Calculated properties

LuCN (No. 12) was studied in DFT-PBEsol, where its E$_{form}$ equals -0.57 eV per atom.

ordered Sn$_{0.25}$Ge$_{0.25}$Si$_{0.5}$P (No. 82) was studied in PET-OMat-S (machine-learned potential), where its E$_{form}$ equals 0.07 eV per atom.

Within DFT-PBEsol, Sn2CSi (P3m1) is found to have an E$_{form}$ of 0.50 eV per atom.

RuNiPtAl$_2$ (No. 107) was studied in MACE-MPA-0 (machine-learned potential), where its E$_{form}$ equals -0.37 eV per atom.

Within rSCAN, Mg$_2$PI (No. 156) is found to have an E$_{form}$ of -0.82 eV per atom.

Within DFT-PBEsol, CSi$_7$ (No. 146) is found to have an E$_{form}$ of 0.23 eV per atom.

Within DFT-PBEsol, HfGeTi$_2$O$_8$ (No. 89) is found to have an E$_{form}$ of -2.71 eV per atom.

ordered K$_{0.5}$Rb$_{0.5}$AuO$_2$ (No. 38) was studied in DFT-PBEsol, where its E$_{form}$ equals -0.86 eV per atom.

Within PET-OMat-S (machine-learned potential), LiZn4PBi2 (P4/mmm) is found to have an E$_{form}$ of 0.03 eV per atom.

Li$_3$Pd (No. 139) was studied in DFT-r2SCAN, where its E$_{form}$ equals -0.27 eV per atom.

SrHgO$_2$ (No. 62) was studied in MACE-MPA-0 (machine-learned potential), where its E$_{form}$ equals -1.65 eV per atom.

Cd$_2$HgTe$_3$ (No. 44) was studied in PET-OMat-S (machine-learned potential), where its E$_{form}$ equals -0.36 eV per atom.

Within DFT (LDA), PbSnSSe (No. 38) is found to have an E$_{form}$ of -0.46 eV per atom.

Within DFT (LDA), Ge2Au2Te5 (P-3m1) (remark: doubtful: it includes the strain energy of another functional's geometry) is found to have an E$_{form}$ of -0.01 eV per atom.

Within PET-OMat-S (machine-learned potential), BeY$_3$PS$_4$ (No. 215) is found to have an E$_{form}$ of -1.56 eV per atom.

Within DFT-PBEsol, BAl$_3$P$_2$As$_2$ (No. 25) is found to have an E$_{form}$ of -0.26 eV per atom.